Calculations on the reaction B-O + HF → B-F + H-O of one molecule with one B-O bond in borosilicate glass with an atomic ratio B:Si = 4:15 (modeled as Si₃₀B₈O₇₂) (at the bond with the lowest TS energy found) with rev-vdW-DF2 on r2SCAN+rVV10 geometries (remark: barely checked against measurements; the glass is a bond-switching model; probably about 0.2 eV too low, to judge by coupled cluster on molecules) yield an activation energy relative to the molecule's lowest-energy state next to the bond of 0.82 eV.
With BEEF-vdW + harmonic transition-state theory on rescaled rev-vdW-DF2 geometries and vibrations, we obtain for C out-diffusion at the Ru(0001) surface (carbon at 1.7 atoms per nm², moving from its lowest energy minimum at depths of 2.15 to 4.3 Å to its lowest at depths up to 2.15 Å) a log₁₀(k/s⁻¹) at 200 °C of -6.8, a log₁₀(k/s⁻¹) at 300 °C of -3.4 and a log₁₀(k/s⁻¹) at 400 °C of -0.9.
With r2SCAN+rVV10, we obtain for the reaction Si-OH + NH3 → Si-NH2 + H2O of one molecule with one Si-OH bond in amorphous SiO2 with one OH group to six Si (modelled as Si36O75H6) (at one 1.62 Å bond picked for a low product, with the attacked Si bonded to 4 O, and the leaving O to 1 H and 1 Si at an angle of 114° to the bond, with the molecule beside it, before it reacts) (remark: the glass is a bond-switching model; other bonds change too) a Si–O distance (attacked atom to leaving atom) of 1.62 Å, a Si–N distance (attacked atom to the molecule's N) of 3.81 Å, a N(molecule)–H(transferred) distance of 1.02 Å and a r(leaving O···transferred H) of 2.29 Å.
With DFT-HSE06, we obtain for a divacancy (V2) (VSi–VSi) in Si (charge +1, spin 1/2, about C2h symmetry, nucleus: Si with 4 Si at 2.35 to 2.38 Å, 3.81 Å from the atom with the most spin, mean of 4 alike) (remark: the ground state is unsure; not the lowest state that a search found) a spin density integrated over the atom's Voronoi cell of 0.015 electrons, a s-projected spin magnetization within the atom's PAW sphere of 0.002 electrons, an integrated p spin density inside the atomic PAW sphere of 0.004 electrons and a d-orbital spin population in the atom's PAW sphere of 0.001 electrons.